DFT results

[HSE06 hybrid DFT] K2Ce2S5 (Cmce): calculated VBM–CBM gap = 1.46 eV
[HSE06 hybrid DFT] KTlMg2F6 (P4/mmm): calculated VBM–CBM gap = 5.83 eV
[HSE06 hybrid DFT] SrNi2(AsO4)2 (R-3): calculated VBM–CBM gap = 4.82 eV
[r2SCAN meta-GGA] Fe6RhSi (P4/mmm): calculated VBM–CBM gap = 0.00 eV
[r2SCAN meta-GGA] YbPd2Si (Pnma): calculated VBM–CBM gap = 0.00 eV
[HSE06 hybrid DFT] UNi2P2 (I4/mmm): calculated VBM–CBM gap = 0.00 eV
[r2SCAN meta-GGA] Ni6ZnP3 (Cmc21): calculated VBM–CBM gap = 0.00 eV
[HSE06 hybrid DFT] AgNiCo4S8 (F-43m): calculated VBM–CBM gap = 0.00 eV
[HSE06 hybrid DFT] GdUTe4 (Imm2): calculated VBM–CBM gap = 0.00 eV
[GW (G0W0 from r2SCAN)] PbS (Pnma): calculated VBM–CBM gap = 1.80 eV; vs observed: PbS (NaCl type, Fm-3m): band gap 0.42 eV
[HSE06 hybrid DFT] CsBa2ReO6 (R-3): calculated VBM–CBM gap = 3.43 eV
[HSE06 hybrid DFT] Mg30NiVO32 (P4/mmm): calculated VBM–CBM gap = 2.90 eV
[HSE06 hybrid DFT] Rb2CaCl3F (Immm): calculated VBM–CBM gap = 6.58 eV
[HSE06 hybrid DFT] EuZnCl4 (I41/a): calculated VBM–CBM gap = 3.34 eV
[HSE06 hybrid DFT] Hf2ZrCo2Pd2As4 (Pm): calculated VBM–CBM gap = 0.00 eV
[HSE06 hybrid DFT] Tl2InPuCl8 (P2/m): calculated VBM–CBM gap = 3.11 eV